A neutral Pd-on-Lu antisite in LuPdAs [P31m] (27-atom cell, from the pure elements) was studied in hybrid DFT (HSE06) (remark: doubtful: it includes the strain energy of another functional's geometry), where its energy of formation equals 3.1 eV.
Within hybrid DFT (HSE06), a neutral H interstitial in Nb3Pd [Pm-3n] (32-atom cell, Nb-rich) (remark: doubtful: it includes the strain energy of another functional's geometry) is found to have an energy of formation of -0.1 eV.
The neutral Hg vacancy (V_Hg) (site 7 of 7) in Hg7Se2Te5 [No. 8] (42-atom supercell, elemental reference states) was studied in r2SCAN+rVV10, where its energy of formation equals 1.5 eV.
A neutral Fe-on-Ga antisite in Mn2FeGaC [P4/mmm] (30-atom cell, from the pure elements) was studied in MACE-MPA-0 (machine-learned potential), where its energy of formation equals 1.1 eV.
Within r2SCAN+rVV10, a neutral Pd-on-Fe antisite in a sheet of FePd2O6 (36-atom cell, from the pure elements) (remark: doubtful: the cells may differ in a second way, such as a distortion that only some of them made, so their differences needn't come from the stated change) is found to have an energy of formation of 1.8 eV.
Within DFT-PBEsol, a neutral N vacancy (next to 4 Hf and 2 Ti) in Hf3TiN4 [Cmmm] (32-atom cell, from the pure elements) (remark: doubtful) is found to have an energy of formation of 3.2 eV.
The neutral S vacancy (V_S) (6-fold site) in Bi2S3 [No. 2] (supercell size: 30 atoms, chemical potential limit: Bi-rich) was studied in MACE-MPA-0 (machine-learned potential), where its energy of formation equals 1.3 eV.
Neutral Mg on the Au site (Mg_Au) in MgAuCu2 [No. 123] (32-atom supercell, elemental reference states) was studied in r2SCAN+SOC (remark: doubtful: it includes the strain energy of another functional's geometry), where its energy of formation equals 0.9 eV.